First-principles data

Compound  System  Theory  Remark  EA (adiabatic) [eV]
gaseous Hf(vinyl)Cl2  name: dichloro(vinyl)hafnium  ωB97M-V//ωB97X-D3(BJ)  not checked against measurements  1.24
gaseous OCH3  name: methoxy radical  CCSD(T)//ωB97X-D3(BJ)  -  1.54